Calculated properties

| Crystal | Symmetry | Case | Method | Remark | Result |
|---|---|---|---|---|---|
| Sc2Ni3Si (10-10) | P63/mmc, hexagonal | t_film = 12.8 Å | GGA-PBEsol | - | density of states N(E) averaged over approximately E_F ± 0.2 eV 0.752 states/eV per atom |
| La2CoRhO6 (11-20) | R-3, rhombohedral | t_film = 8.4 Å | GGA-PBEsol | - | density of states N(E) averaged over approximately E_F ± 0.2 eV 0.517 states/eV per atom; electron spin polarization in an energy window around E_F -77.03 %; maximum local spin moment 2.198 μ_B |
| CaMgIn | P4/nmm, tetragonal | - | HSE | doubtful | density of states N(E) averaged over approximately E_F ± 0.2 eV 0.341 states/eV per atom |
| Mn3Ga2Al2 | - | (100) surface slab, with a thickness of about 8 Å, orientation given in the ordered crystal's own axes | LDA+SOC | - | density of states N(E) averaged over approximately E_F ± 0.2 eV 0.783 states/eV per atom; maximum local spin moment 2.867 μ_B; maximum on-site orbital magnetic moment (absolute value) 0.027 μ_B |
| Ba2Zn (101) | I4/mcm, tetragonal | t_film = 13.7 Å | r²SCAN | - | density of states N(E) averaged over approximately E_F ± 0.2 eV 1.196 states/eV per atom |
| bct Sn (001) | I4/mmm, tetragonal | t_film = 6.7 Å | WC | doubtful | density of states N(E) averaged over approximately E_F ± 0.2 eV 0.457 states/eV per atom |
| Ti2Ru3Ni2Al3 | P4mm, tetragonal | - | r2SCAN+rVV10 | - | density of states N(E) averaged over approximately E_F ± 0.2 eV 0.307 states/eV per atom |
| Mn2IrAl | F-43m | (110) surface, 6.2 Å film | r²SCAN | - | density of states N(E) averaged over approximately E_F ± 0.2 eV 0.407 states/eV per atom; electron spin polarization in an energy window around E_F -10.35 %; maximum local spin moment 4.148 μ_B |